Crystal  Case  Method  Remark  Result
bare Ru(0001)  reaction [C2H5O]* + HfI4 → I* + [C2H5O]HfI3 at a full inhibitor layer of ethanol (bound by EtOH → C2H5O* + ½ H2; 5.7 per nm²), less one molecule per cell,, 1.57 nm² cell  rev-vdW-DF2//r2SCAN+rVV10  not checked against measurements  ΔE, separated reactants → adsorbed products -2.33 eV
surface step CH₃C(O)CHCCH₂* + O* → CH₃C(O)CHCCH* + OH* on the (321) face of molybdenum  -  RPBE//rev-vdW-DF2  not checked against measurements  reaction energy for separately adsorbed reactants and products -0.60 eV
amorphous SiO₂ with 4.1 × 10¹⁴ Si-CH₃ groups/cm²  etch step (*O)2Si(CH3)2 + H2O(g) → (*O)2Si(CH3)(OH) + CH4(g) (H2O replacing CH3), cleavage of the 1.85 Å bond of the Si initially coordinated by O at 1.64 and 1.65 Å and C at 1.84 and 1.85 Å, cell area 1.45 nm²  HSE06-D3(BJ)//r2SCAN+rVV10 with a ωB97M-V cluster correction  not checked against measurements; may include the release of crowding strain; one patch of a glass that a learned potential made; one site of one small amorphous model  ΣE(isolated products) − ΣE(isolated reactants) -1.17 eV; energy of the adsorbed products relative to the separated reactants -1.45 eV